First-principles data

gaseous HiPr-amd, name: N,N'-diisopropylacetamidine; binary-encounter-Bethe (BEB) theory on Hartree-Fock orbitals with an ωB97M-V threshold (remark: not checked against measurements); electron-impact total ionization cross section (TICS) at 8 eV 0.00574 Å²; electron-impact total ionization cross section (TICS) at 10 eV 0.373 Å²; electron-impact total ionization cross section (TICS) at 12 eV 0.908 Å²; electron-impact total ionization cross section (TICS) at 15 eV 2.66 Å²; electron-impact total ionization cross section (TICS) at 20 eV 7.82 Å²; electron-impact total ionization cross section (TICS) at 30 eV 15.9 Å²
gaseous Cu(CO), name: carbonylcopper; binary-encounter-Bethe (BEB) theory on Hartree-Fock orbitals with an ωB97M-V threshold (remark: not checked against measurements; Hartree-Fock's electronic state may differ from DFT's); electron-impact total ionization cross section (TICS) at 8 eV 0.367 Å²; electron-impact total ionization cross section (TICS) at 10 eV 0.883 Å²; electron-impact total ionization cross section (TICS) at 12 eV 1.28 Å²; electron-impact total ionization cross section (TICS) at 15 eV 1.81 Å²; electron-impact total ionization cross section (TICS) at 20 eV 2.69 Å²; electron-impact total ionization cross section (TICS) at 30 eV 4.18 Å²
gaseous Hf(NMe2)(OMe), name: (dimethylamido)(methoxo)hafnium; binary-encounter-Bethe (BEB) theory on Hartree-Fock orbitals with an ωB97M-V threshold (remark: not checked against measurements; Hartree-Fock's electronic state may differ from DFT's); electron-impact total ionization cross section (TICS) at 8 eV 0.994 Å²; electron-impact total ionization cross section (TICS) at 10 eV 2.11 Å²; electron-impact total ionization cross section (TICS) at 12 eV 3.19 Å²; electron-impact total ionization cross section (TICS) at 15 eV 4.95 Å²; electron-impact total ionization cross section (TICS) at 20 eV 8.25 Å²; electron-impact total ionization cross section (TICS) at 30 eV 13.0 Å²
gaseous Li(MeCp), name: (methylcyclopentadienyl)lithium; binary-encounter-Bethe (BEB) theory on Hartree-Fock orbitals with an ωB97M-V threshold (remark: not checked against measurements); electron-impact total ionization cross section (TICS) at 8 eV 0.103 Å²; electron-impact total ionization cross section (TICS) at 10 eV 1.18 Å²; electron-impact total ionization cross section (TICS) at 12 eV 2.15 Å²; electron-impact total ionization cross section (TICS) at 15 eV 3.79 Å²; electron-impact total ionization cross section (TICS) at 20 eV 7.13 Å²; electron-impact total ionization cross section (TICS) at 30 eV 11.8 Å²
gaseous W(OH)4, name: tetrahydroxotungsten; binary-encounter-Bethe (BEB) theory on Hartree-Fock orbitals with an ωB97M-V threshold (remark: not checked against measurements; Hartree-Fock's electronic state may differ from DFT's); electron-impact total ionization cross section (TICS) at 8 eV 0.131 Å²; electron-impact total ionization cross section (TICS) at 10 eV 0.587 Å²; electron-impact total ionization cross section (TICS) at 12 eV 0.990 Å²; electron-impact total ionization cross section (TICS) at 15 eV 1.74 Å²; electron-impact total ionization cross section (TICS) at 20 eV 3.90 Å²; electron-impact total ionization cross section (TICS) at 30 eV 7.46 Å²
gaseous HfH2Cl, name: chlorodihydridohafnium; binary-encounter-Bethe (BEB) theory on Hartree-Fock orbitals with an ωB97M-V threshold (remark: not checked against measurements; Hartree-Fock's electronic state may differ from DFT's); electron-impact total ionization cross section (TICS) at 8 eV 0.0133 Å²; electron-impact total ionization cross section (TICS) at 10 eV 0.275 Å²; electron-impact total ionization cross section (TICS) at 12 eV 0.609 Å²; electron-impact total ionization cross section (TICS) at 15 eV 1.99 Å²; electron-impact total ionization cross section (TICS) at 20 eV 4.36 Å²; electron-impact total ionization cross section (TICS) at 30 eV 6.97 Å²
gaseous SiMe2Cl, name: chlorodimethylsilicon; binary-encounter-Bethe (BEB) theory on Hartree-Fock orbitals with an ωB97M-V threshold (remark: not checked against measurements); electron-impact total ionization cross section (TICS) at 8 eV 0.0476 Å²; electron-impact total ionization cross section (TICS) at 10 eV 0.385 Å²; electron-impact total ionization cross section (TICS) at 12 eV 0.713 Å²; electron-impact total ionization cross section (TICS) at 15 eV 1.83 Å²; electron-impact total ionization cross section (TICS) at 20 eV 4.72 Å²; electron-impact total ionization cross section (TICS) at 30 eV 8.69 Å²
gaseous Ru(CO)3(tBu-dad), name: tricarbonyl(1,4-di-tert-butyl-1,4-diazabutadiene)ruthenium; binary-encounter-Bethe (BEB) theory on Hartree-Fock orbitals with an ωB97M-V threshold (remark: not checked against measurements; Hartree-Fock's electronic state may differ from DFT's); electron-impact total ionization cross section (TICS) at 8 eV 0.327 Å²; electron-impact total ionization cross section (TICS) at 10 eV 0.915 Å²; electron-impact total ionization cross section (TICS) at 12 eV 1.78 Å²; electron-impact total ionization cross section (TICS) at 15 eV 4.41 Å²; electron-impact total ionization cross section (TICS) at 20 eV 11.9 Å²; electron-impact total ionization cross section (TICS) at 30 eV 24.9 Å²
gaseous Al(allyl)2, name: bis(allyl)aluminium; binary-encounter-Bethe (BEB) theory on Hartree-Fock orbitals with an ωB97M-V threshold (remark: not checked against measurements); electron-impact total ionization cross section (TICS) at 8 eV 0.371 Å²; electron-impact total ionization cross section (TICS) at 10 eV 1.19 Å²; electron-impact total ionization cross section (TICS) at 12 eV 2.33 Å²; electron-impact total ionization cross section (TICS) at 15 eV 4.23 Å²; electron-impact total ionization cross section (TICS) at 20 eV 8.09 Å²; electron-impact total ionization cross section (TICS) at 30 eV 13.6 Å²
gaseous Si(OMe), name: methoxosilicon; binary-encounter-Bethe (BEB) theory on Hartree-Fock orbitals with an ωB97M-V threshold (remark: not checked against measurements); electron-impact total ionization cross section (TICS) at 8 eV 0.426 Å²; electron-impact total ionization cross section (TICS) at 10 eV 0.949 Å²; electron-impact total ionization cross section (TICS) at 12 eV 1.44 Å²; electron-impact total ionization cross section (TICS) at 15 eV 2.37 Å²; electron-impact total ionization cross section (TICS) at 20 eV 3.94 Å²; electron-impact total ionization cross section (TICS) at 30 eV 6.17 Å²
gaseous WCpH, name: (cyclopentadienyl)hydridotungsten; binary-encounter-Bethe (BEB) theory on Hartree-Fock orbitals with an ωB97M-V threshold (remark: not checked against measurements; Hartree-Fock's electronic state may differ from DFT's); electron-impact total ionization cross section (TICS) at 8 eV 0.255 Å²; electron-impact total ionization cross section (TICS) at 10 eV 1.06 Å²; electron-impact total ionization cross section (TICS) at 12 eV 2.42 Å²; electron-impact total ionization cross section (TICS) at 15 eV 4.52 Å²; electron-impact total ionization cross section (TICS) at 20 eV 8.11 Å²; electron-impact total ionization cross section (TICS) at 30 eV 13.0 Å²
gaseous AlH(OSiMe3), name: hydrido(trimethylsiloxo)aluminium; binary-encounter-Bethe (BEB) theory on Hartree-Fock orbitals with an ωB97M-V threshold (remark: not checked against measurements); electron-impact total ionization cross section (TICS) at 8 eV 0.109 Å²; electron-impact total ionization cross section (TICS) at 10 eV 0.536 Å²; electron-impact total ionization cross section (TICS) at 12 eV 1.01 Å²; electron-impact total ionization cross section (TICS) at 15 eV 2.41 Å²; electron-impact total ionization cross section (TICS) at 20 eV 6.32 Å²; electron-impact total ionization cross section (TICS) at 30 eV 11.6 Å²